First-principles data

Compound  Symmetry  Theory  Shear modulus [GPa]  Young's modulus [GPa]  Poisson ratio  Density [g/cm³]  Hydrostatic bulk modulus [GPa]  Universal anisotropy index  experimental value
LaMg2TaN4  Pmn21  DFT (r2SCAN)  44.0  117  0.33  5.87  110  0.66  -
PdCd  P4/mmm  DFT (r2SCAN)  46.4  124  0.34  10.7  129  1.0  -
ZrW2O8  P213  DFT (r2SCAN)  32.4  87.6  0.35  4.99  99.6  0.21  density = 5.0345 g/cm³ (cubic, ordered, 0.3 K), bulk modulus = 72.5 GPa (cubic)
Sc2RhSi3  P63/mmc  DFT (r2SCAN)  72.8  183  0.25  4.58  115  0.52  -
La6YTe8  Fm-3m  r2SCAN+rVV10  26.1  67.0  0.28  6.08  51.6  3.1  -
RbUO3Cl  P21/m  DFT (r2SCAN)  15.9  39.8  0.25  5.30  22.4  2.2  -
AlOF  Pnma  DFT (r2SCAN)  64.5  160  0.24  3.33  103  0.70  -
ZnTeF6  R-3  DFT (r2SCAN)  20.3  44.9  0.11  4.44  15.2  4.0  -